r2SCAN+rVV10//rev-vdW-DF2 gives N(CH3)2 loss from surface-bound Al(N(CH3)2), with both fragments remaining adsorbed, on Al/Ru-terminated RuAl(110) (remark: this method puts whole depositions too far uphill; the slab's lower magnetic state isn't used) a reaction energy with each species adsorbed separately of 0.40 eV.